Simulation summary

compound  space group  method  remark  proportion of the equilibrium crystal habit covered by {0001} faces [%]
Zr6MnTe2  #189  DFT (r2SCAN)  -  3.1
AlB2-type CaGa2  -  DFT (r2SCAN)  with most of the surface rearranged  0.9
SrPt3Cu2  #191  DFT (r2SCAN)  -  4.4
LaZn5  P6/mmm  r²SCAN+rVV10  -  7.2
Ba3ZnNb2O9  P-3m1  DFT (r2SCAN)  -  2.7
TlSc4Se3  #194  DFT (r2SCAN)  -  2.3
Ba3CdTa2O9  P-3m1  DFT (r2SCAN)  -  0.0
Dy10Sn3Sb3  P-62m  r²SCAN+rVV10  -  4.2
PrYAl6  #187  DFT (r2SCAN)  -  2.6
Mg15Ga  #187  DFT (r2SCAN)  -  22.1
KNi3Ge2  #194  DFT (r2SCAN)  -  40.1
ScRh3Ge2  #194  DFT (r2SCAN)  -  7
Sr4Mg3Al5  #194  r²SCAN+rVV10  -  12.3
Tb10Si3Sb3  #189  r²SCAN+rVV10  -  2.8
Ca5Sb3  #193  DFT (r2SCAN)  -  4.8
NiPd2F9  P321  DFT (r2SCAN)  -  0.0